Calculated properties

rev-vdW-DF2//r2SCAN+rVV10 gives the removal of one surface atom as SiF4(g) on α-quartz SiO<sub>2</sub> (0001) carrying 9.7 F/nm² and an adsorbed HF coverage of 0.7 per nm² (1.44 nm² slab cell) (remark: not checked against measurements; a rebuilt layer, which a real surface needn't reach; an upper bound) an energy cost of removal at the easiest site found, with any ligands abstracted from the surface of 1.52 eV.
GGA-PBEsol predicts that the band of the scissor of AsH2 bonded to Si (one mode per cell) at the reacting site after the step AsH3(g) → AsH2* + H* (at an adatom and the nearest rest atom (bare Si and bare Si)) on clean Si(111)-(2×2) adatom surface (1.5 nm² per periodic cell) (remark: the product may have lower forms) has a harmonic vibrational frequency of 929 cm-1.
LAK on r2SCAN geometries gives InP (F-43m) at 6.25% Ca occupancy of the In site (1.2×10²¹ Ca atoms per cm³) (ordered neutral dopants, r2SCAN+rVV10 lattice parameters of the pristine host, spin-orbit coupling neglected) (remark: not checked against measurements) an E<sub>VBM</sub> − E<sub>F</sub> of the pure host at equal hole concentration with a homogeneous compensating background charge of 0.256 eV.
RPBE on rescaled r2SCAN geometries predicts that (111) cleavage through a layer of substitutional Se on Ir sites in Ir (Fm-3m) (Se areal density 3.91 nm⁻², i.e. 1 per 4 in-plane primitive cells, uncharged cell, interlayer spacing 2.22 Å at the cut) (remark: not checked against measurements) has a relaxed work of separation W<sub>sep</sub> (both surfaces combined) of 2.57 J/m².
PBEsol + non-self-consistent spin-orbit coupling on rescaled r2SCAN geometries predicts that a freestanding 0.76-nm-diameter nanowire oriented along the [110] direction of Al<sub>2</sub>Pt (Fm-3m) (11 atoms per unit cell, composition Al<sub>7</sub>Pt<sub>4</sub>) (remark: run without spin, though it may be magnetic) has a Fermi-level DOS per atom of 0.988 states/(eV atom).
a mean-field microkinetic model on r2SCAN+rVV10//rev-vdW-DF2 (worse than guessing on published processes) gives thermal ALD of NiAl on Al-terminated NiAl(100) from Ni(EtCp)2, then AlCl3, then H2 (doses: 10 Pa for 2 s then 100 Pa for 10 s then 100 Pa for 10 s, with 5 s purges) (remark: this model missed its lab check; the model has no sink for the precursor's carbon, so any that stays limits growth; no growth of NiAl; that may be false, as this functional puts deposition too far uphill) a net Al atom uptake per ALD cycle at 100 °C of 0.00 atoms/nm², a net Ni atom uptake per ALD cycle at 100 °C of 0.0052 atoms/nm², a net Al atom uptake per ALD cycle at 200 °C of 0.0077 atoms/nm², a net Ni atom uptake per ALD cycle at 200 °C of 0.0088 atoms/nm², a net Al atom uptake per ALD cycle at 400 °C of 0.029 atoms/nm² and a net Ni atom uptake per ALD cycle at 400 °C of 0.028 atoms/nm².
r2SCAN on HSE06 geometries predicts that the C–Nb complex (C<sub>O</sub>–Nb<sub>Hf</sub>) in monoclinic HfO<sub>2</sub> (charge -2, spin 1/2, on the O site with 4 Hf at a mean 2.20 Å, about C1 symmetry, nucleus: O with 3 Hf at 2.12 to 2.22 Å and 1 Nb at 2.22 Å, 2.22 Å from the atom with the most spin) (remark: in a test radical the isotropic part was over 25% off the all-electron value) has an isotropic part of the ¹⁷O hyperfine tensor of -6.28 MHz and a ¹⁷O dipolar hyperfine coupling T (A∥ = a<sub>iso</sub> + 2T) of -3.78 MHz.
HSE06-D3(BJ)//r2SCAN+rVV10 gives the etch step *PH2 + *PH → *P + PH3(g) (PH3 forming from PH2 and a neighbouring PH; once the site has reacted with 3 HBr) on bare GaP(110) (1.25 nm² cell) (remark: not checked against measurements; the initial surface may have a lower form) an E<sub>act</sub> of 2.15 eV.